Crystal	Symmetry	Case	Method	Lowest optical phonon at the zone centre (negative if imaginary) [cm⁻¹]
N	C2221	at 2 GPa	vdW-DF3-opt1	60.23